PBEsol0 predicts that lead(II) telluride in P6_3/mmc has a theoretical band gap of 0.96 eV. Measurements on PbTe (phase not stated) find a band gap of 0.3 eV (thermal gap from high-temperature conductivity, approximate, intrinsic conductivity slope). HSE06 gives NaYSSe in R3m a theoretical band gap of 2.84 eV.